Simulation summary

r²SCAN ΔSCF gives a Ta atom (bonded to 1 O at 2.08 Å, 5 N at 2.23 to 2.39 Å and 1 Ta at 2.75 Å; 2.9 Å from the defect's centre; in the electrode's outer plane) at H on O's site (1.9 Å into the amorphous HfO2 from the electrode's outer plane) in a stack of TaN(001)/a-HfO₂/TaN(001) MIM structure with 4.8 added oxygen atoms per nm² (remark: atoms' shifts narrowly missed their lab check; one small model of the interface; the stack has a lower, rebuilt form; includes a wider rearrangement of the stack; atoms move off their sites) a XPS binding-energy shift of Ta 4f from the same atom's defect-free value of -0.26 eV.

r²SCAN ΔSCF gives Si on Hf's site next to Ta on Hf's site in HfZrO4 (space group Pc) (polar orthorhombic phase, Hf and Zr in alternate (001) planes, charge +1, atom: Ta with 7 O at 1.91 to 2.29 Å, part of the defect) (remark: such values missed their lab check, which had only other elements; the frozen core may make Ta's shifts 10 to 20% too large) a Ta 4f core-level binding energy shift relative to substitutional Ta on the Hf site in charge state +1 of -0.31 eV, a Ta 4f BE shift due to initial-state effects, relative to the Ta-on-Hf defect at q = +1 of -0.35 eV and a final-state relaxation contribution to the Ta 4f BE shift (reference: Ta on the Hf sublattice at charge +1) of 0.04 eV.

HSE06 ΔSCF on r²SCAN geometries predicts that Cl on S's site next to Ta on Mo's site in 2H-MoS2 (space group P63/mmc) (2H polytype, at the measured lattice, charge 0, atom: Ta with 5 S at 2.42 to 2.43 Å and 1 Cl at 2.50 Å, part of the defect) (remark: such values missed their lab check, which had only other elements; the frozen core may make Ta's shifts 10 to 20% too large) has a Ta 4f core-level binding energy shift relative to substitutional Ta on the Mo site in charge state -1 of 0.70 eV.

LAK ΔSCF on r²SCAN geometries gives a Ta atom (bonded to 2 O at 1.93 to 2.30 Å and 4 N at 2.13 to 2.31 Å; bonded to the added O; in the electrode's outer plane) at O on N's site (in the electrode's outer plane) in a stack of amorphous SiO2 between TaN(001) electrodes with 4.0 more O per nm² (remark: atoms' shifts narrowly missed their lab check; one small model of the interface) a XPS binding-energy shift of Ta 4f from the same atom's defect-free value of -0.23 eV.